cubic Mo (molybdenum) [Im-3m], pair of substitutional Si and Cl atoms on the Mo sublattice, supercell of 108 sites, pair 4.79 Å apart on sites 4.46 Å apart, no host atom adjacent to both by r2SCAN meta-GGA (remark: this method missed its lab check on indium's pairs in Cu and Ag; may not be converged with the k-mesh) → binding energy of the complex (positive if association is favoured) -0.002 eV
HCO adsorbed on (111)-oriented iridium after prior adsorption of 1.9 C₅H₅ groups per nm², in-plane cell area 1.61 nm² by r2SCAN+rVV10//rev-vdW-DF2 (remark: the same calculation in rev-vdW-DF2 missed its lab check on clean surfaces; the layer has a lower arrangement that the search missed; the clean surface's cell may differ in width) → weakening of adsorption relative to the clean surface (positive if weaker) 0.12 eV